Relaxed structures from a DFT study of the reaction O-H* + Ni(dmap)2 → O-Ni(dmap)* + Hdmap (first ligand exchange; dmap = 1-dimethylamino-2-propoxo) on α-cristobalite SiO2(101) with 4.9 single silanols per nm²

They can include metastable forms and reference structures, such as a clean host or a free molecule. Learned potentials proposed many of the starting structures, and made any amorphous part.

A slab (C5H27NNiO65Si32, net moment 2 μB), relaxed in r2SCAN+rVV10 with the first 40 atoms held:
131
Lattice="12.8567 0 0 -2.0524 12.6918 0 0 0 27.5" pbc="T T F"
H 7.08 2.814 6
H 3.353 5.987 6
H -0.375 9.16 6
H 8.755 12.333 6
H 1.73 0.184 6.474
H 10.859 3.357 6.474
H 7.132 6.53 6.474
H 3.405 9.703 6.474
O 5.86 1.102 7.332
O 2.133 4.275 7.332
O 11.262 7.448 7.332
O 7.535 10.621 7.332
Si 6.589 2.542 7.355
Si 2.862 5.715 7.355
Si -0.866 8.888 7.355
Si 8.264 12.061 7.355
Si 2.254 0.294 7.843
O 9.266 0.518 7.774
Si 11.383 3.467 7.843
O 5.539 3.691 7.774
Si 7.656 6.64 7.843
O 1.812 6.864 7.774
Si 3.929 9.813 7.843
O 10.942 10.037 7.774
O 0 2.816 7.898
O 9.129 5.989 7.898
O 5.402 9.162 7.898
O 1.675 12.335 7.898
Si 5.232 0.017 8.345
O 2.383 1.84 8.29
Si 1.505 3.19 8.345
O 11.512 5.013 8.29
Si 10.634 6.363 8.345
O 7.785 8.186 8.29
Si 6.907 9.536 8.345
O 4.058 11.358 8.29
O 7.806 2.577 8.414
O 4.078 5.75 8.414
O 0.351 8.923 8.414
O 9.48 12.096 8.414
Si 10.781 11.244 8.848
Si 9.1 1.716 8.853
O 10.407 2.669 8.865
Si 5.376 4.891 8.855
O 6.681 5.846 8.866
Si 1.648 8.066 8.856
O 2.957 9.012 8.864
O -0.772 12.194 8.865
O 5.268 0.682 9.808
O 1.57 3.822 9.826
O 10.647 6.979 9.84
O 6.945 10.146 9.837
O 8.875 1.13 10.343
O 5.176 4.327 10.358
O 1.419 7.517 10.359
O 10.582 10.707 10.359
O 0.1 2.121 11.171
O 1.908 11.567 11.168
Si 4.652 0.334 11.252
Si 0.899 3.526 11.256
O 9.252 5.296 11.298
Si 10.031 6.717 11.308
O 5.551 8.454 11.297
Si 6.328 9.877 11.299
O 3.564 1.47 11.638
O -0.112 4.732 11.604
O 9.03 7.924 11.691
O 5.297 11.066 11.653
Si 9.412 1.295 11.861
Si 5.67 4.471 11.893
Si 1.945 7.67 11.884
Si -1.726 10.894 11.867
O 10.893 0.67 11.991
O 3.421 7.033 12.008
O -0.248 10.28 12.028
O 7.15 3.863 12.079
O 5.841 0.421 12.338
Si 12.405 1.124 12.33
O 9.528 2.854 12.269
O -1.631 12.446 12.339
O 2.053 3.493 12.395
Si 8.688 4.231 12.389
O 5.753 6.015 12.362
O 11.218 6.716 12.408
Si 4.945 7.411 12.386
O 2.071 9.208 12.358
O 7.506 9.903 12.407
Si 1.302 10.64 12.371
Si 3.374 2.628 12.737
O 4.645 3.618 12.82
Si -0.327 5.84 12.764
Si 8.848 9.09 12.806
O 10.12 10.091 12.845
Si 5.067 12.222 12.766
O 8.425 0.48 12.856
O 0.936 6.848 12.854
O 12.54 1.925 13.731
O 1.523 11.406 13.752
O 8.809 4.856 13.883
O 5.127 8.026 13.882
H 4.95 8.963 14.021
O 3.128 1.837 14.167
H -0.479 4.117 14.158
H 9.697 5.043 14.209
O -0.606 5.077 14.175
O 4.732 11.521 14.2
O 8.747 8.5 14.311
H 3.778 11.509 14.367
H 0.182 1.471 14.471
H 8.015 7.903 14.495
H -0.908 9.442 14.498
H 2.557 2.274 14.81
Ni 0.352 12.388 14.775
H 0.746 9.214 15.103
C -0.275 9.467 15.383
H 10.568 10.989 15.397
H 11.235 0.293 15.582
O 1.079 0.7 15.554
N -0.3 10.815 15.974
H -0.649 8.729 16.103
C -1.686 11.224 16.279
C 0.301 0.032 16.539
C 11.719 0.517 16.535
H 11.68 1.595 16.694
H 1.568 10.558 16.885
H 10.774 10.647 17.126
C 0.555 10.84 17.17
H 11.15 0.031 17.33
H 0.739 0.256 17.523
H 0.574 11.841 17.601
H 0.187 10.134 17.924

A slab (C5H27NNiO65Si32, net moment 2 μB), relaxed in r2SCAN+rVV10 with the first 40 atoms held:
131
Lattice="12.8567 0 0 -2.0524 12.6918 0 0 0 27.5" pbc="T T F"
H 7.08 2.814 6
H 3.353 5.987 6
H -0.375 9.16 6
H 8.755 12.333 6
H 1.73 0.184 6.474
H 10.859 3.357 6.474
H 7.132 6.53 6.474
H 3.405 9.703 6.474
O 5.86 1.102 7.332
O 2.133 4.275 7.332
O 11.262 7.448 7.332
O 7.535 10.621 7.332
Si 6.589 2.542 7.355
Si 2.862 5.715 7.355
Si -0.866 8.888 7.355
Si 8.264 12.061 7.355
Si 2.254 0.294 7.843
O 9.266 0.518 7.774
Si 11.383 3.467 7.843
O 5.539 3.691 7.774
Si 7.656 6.64 7.843
O 1.812 6.864 7.774
Si 3.929 9.813 7.843
O 10.942 10.037 7.774
O 0 2.816 7.898
O 9.129 5.989 7.898
O 5.402 9.162 7.898
O 1.675 12.335 7.898
Si 5.232 0.017 8.345
O 2.383 1.84 8.29
Si 1.505 3.19 8.345
O 11.512 5.013 8.29
Si 10.634 6.363 8.345
O 7.785 8.186 8.29
Si 6.907 9.536 8.345
O 4.058 11.358 8.29
O 7.806 2.577 8.414
O 4.078 5.75 8.414
O 0.351 8.923 8.414
O 9.48 12.096 8.414
Si 9.103 1.719 8.849
Si 5.381 4.895 8.848
O 10.409 2.671 8.866
O 6.681 5.851 8.863
Si 1.649 8.062 8.854
O 2.951 9.018 8.865
Si 10.775 11.243 8.853
O -0.77 12.186 8.866
O 5.225 0.625 9.848
O 1.555 3.807 9.831
O 10.689 7.008 9.82
O 6.947 10.176 9.823
O 8.882 1.147 10.341
O 5.217 4.323 10.349
O 1.454 7.452 10.339
O 10.516 10.732 10.366
O 0.2 2.05 11.245
O 9.303 5.267 11.197
O 5.504 8.488 11.211
Si 4.643 0.371 11.338
Si 0.924 3.5 11.277
Si 10.051 6.702 11.262
Si 6.298 9.898 11.268
O 1.811 11.646 11.348
O -0.148 4.664 11.612
O 9.005 7.873 11.627
O 5.286 11.093 11.642
O 3.638 1.574 11.747
Si 9.441 1.309 11.85
Si 5.741 4.537 11.866
Si 1.953 7.625 11.87
O -0.32 10.174 11.933
Si 11.068 10.823 11.882
O 10.916 0.662 11.958
O 7.211 3.91 12.087
O 3.442 7.03 12.07
O 9.586 2.866 12.268
Si 8.761 4.251 12.343
O 5.86 6.101 12.253
Si 4.973 7.448 12.34
O 2.044 9.18 12.273
O 5.852 0.397 12.412
Si 12.421 1.067 12.374
O 2.086 3.567 12.396
O 11.215 6.705 12.386
O 7.47 9.877 12.384
Si 1.195 10.554 12.388
O -1.654 12.355 12.442
Si -0.342 5.807 12.744
O 8.436 0.532 12.844
Si 3.439 2.778 12.818
O 4.706 3.773 12.832
O 0.942 6.787 12.823
Si 8.779 9.008 12.759
O 10.059 9.996 12.845
Si 5.112 12.225 12.79
O 12.487 1.866 13.784
O 8.975 4.963 13.8
O 5.127 8.15 13.808
O 1.265 11.085 13.891
H 9.883 4.934 14.135
H -0.466 4.122 14.182
O -0.679 5.066 14.16
H 6.028 8.185 14.154
O 8.449 8.289 14.184
H 4.748 10.585 14.236
O 4.953 11.527 14.248
O 3.286 2.25 14.341
H 8.697 7.359 14.255
H 0.124 1.46 14.541
H 2.413 1.929 14.625
Ni 0.214 12.161 14.839
O 1.242 0.801 15.54
H 3.036 12.318 15.826
H 4.242 1.108 16.275
H 2.076 10.191 16.252
C 4.441 0.081 16.575
N 1.128 12.01 16.646
C 1.551 1.147 16.887
H 2.27 1.979 16.874
H 0.479 10.042 17.004
C 1.407 10.612 17
H -0.137 2.459 17.122
H 4.942 0.068 17.55
H 12.413 0.784 17.606
C 0.296 1.587 17.613
C 0.14 12.626 17.555
H -0.639 11.881 17.738
H 1.874 10.552 17.991
H 2.656 0.196 18.515
H 0.518 1.854 18.648
